Computed values

| Crystal | Space group | System | Method | Remark | Result |
|---|---|---|---|---|---|
| amorphous InGaZnO4 (cooled at 270 K/ps) | - | O atom (neighbours Ga at 1.92 Å (which has 4 O), Zn at 2.03 Å (4 O), Zn at 2.07 Å (3 O), In at 2.12 Å (5 O); 2.48 Å from the defect) at an O vacancy (charge 0; the missing O was bonded to 2 In and 1 Zn; nearest metals Zn at 1.7 Å, In at 1.9 Å, In at 2.4 Å, Zn at 2.9 Å and Zn at 3.1 Å) | LAK with a full core hole on r2SCAN geometries | such values missed their lab check; a learned potential made the glass | O K-edge absorption onset shift relative to the same atom without the defect -0.55 eV; change in oxygen K-edge X-ray absorption centroid energy from that of the same atom without the defect -0.27 eV |
| silica | P3<sub>1</sub>21 | α-quartz phase, under uniaxial compressive stress along [2-1-10] | r2SCAN meta-GGA | - | ε<sub>trans</sub> (⊥ load, ⊥ [01-10]) at ε<sub>axial</sub> = −0.8% 0.1 %; ε<sub>trans</sub> (⊥ load, ⊥ [01-10]) at ε<sub>axial</sub> = −2% 0.2 %; ε<sub>trans</sub> (⊥ load, ⊥ [01-10]) at ε<sub>axial</sub> = −4% 0.3 %; ε<sub>trans</sub> (⊥ load, ⊥ [01-10]) at ε<sub>axial</sub> = −6% 0.4 %; ε<sub>trans</sub> (⊥ load, ⊥ [01-10]) at ε<sub>axial</sub> = −8% 0.4 %; ε<sub>trans</sub> (⊥ load, ⊥ [01-10]) at ε<sub>axial</sub> = −10% 0.5 % |